Simulation summary

At the r2SCAN+rVV10 level, SnCuYTe₃ (Pnma) shows a mean Bader charge (Y) of 1.81 e, a mean Bader charge (Cu) of 0.12 e, a mean Bader charge (Sn) of 0.83 e and a mean Bader charge (Te) of -0.92 e. At the r2SCAN meta-GGA level, Al₄PdIr₃La₂ (P-4m2) shows a field gradient Vzz (La) of 3.67 ×10²¹ V/m², a field gradient's asymmetry (La) of 0.70, a quadrupole coupling size (La) of 18.3 MHz, a highest NQR line (La) of 3.71 MHz, a field gradient Vzz (Pd) of 10.3 ×10²¹ V/m² and a field gradient's asymmetry (Pd) of 0.00. At the r2SCAN meta-GGA level, CuZr₂La (P4mm) shows a shear modulus of 33.7 GPa, a Young's modulus of 87.1 GPa, a Poisson ratio of 0.29, a density of 6.78 g/cm³, a hydrostatic bulk modulus of 70.3 GPa and a universal anisotropy index of 0.27. According to r2SCAN+rVV10 shifted to the HSE06 gap, ZnLi₆I₈ (Fm-3m) has a refractive index at long wavelengths of 2.06, an electronic permittivity of 4.25, a refractive index at 589 nm of 2.13, a Abbe number of 21, an onset of direct absorption at 1 per μm of 3.20 eV and a calculated onset above band gap of 0.11 eV.